DFT results

magnesium monoxide (MgO), vacancy on the Mg sublattice (VMg), charge +2, spin 2, about D4h symmetry, nucleus: Mg with 6 O at 2.00 to 2.25 Å, 2.25 Å from the atom with the most spin, mean of 4 alike by PBEsol on HSE06 geometries (remark: HSE06, which gave the structure, may spread the hole too far; not a gapped ground state in this method) → ²⁵Mg NQCC 2.26 MHz, site spin magnetisation (Voronoi-cell integration) 0.005 electrons